Computed values

- V3Sb2Se3 (P-62m, #189), +2.4% uniaxial strain parallel to [0001]: AM05 computed band gap 0.0 eV
- InGa5N6 (P31m, #157), -2% (10-10) biaxial strain: PBEsol hole mass (harmonic mean over directions) 0.398 m_e, energy relative to the unstrained cell 10.68 meV/atom, mean in-plane stress, positive in tension -7.028 GPa